First-principles data

adsorbate-free Rh(111), reaction BCl3 → BCl2* + Cl* (dissociative adsorption), 0.99 nm² cell by r2SCAN+rVV10 (remark: r2SCAN+rVV10's magnetism here may be an artefact) => q_Bader of the reacting B atom at the TS 1.44 e, q_Bader of the reacting Cl atom at the TS -0.45 e
TiN(100) surface, no adsorbates or surface termination groups, reaction BH3 → BH2* + H* (dissociative adsorption), 1.16 nm² cell by r2SCAN+rVV10 => q_Bader of the reacting B atom at the TS 1.65 e, q_Bader of the reacting H atom at the TS -0.51 e
adsorbate-free Ru(0001), reaction BH3 → BH2* + H* (dissociative adsorption), 1.01 nm² cell by r2SCAN+rVV10 => q_Bader of the reacting B atom at the TS 0.81 e, q_Bader of the reacting H atom at the TS -0.15 e